Simulation summary

r2SCAN meta-GGA run on Mg4GaSn3 [P4/mmm, tetragonal], neutral Ga_Mg (13-fold site), 32-atom cell, chemical potentials of the pure elements finished: E_form = 0.56 eV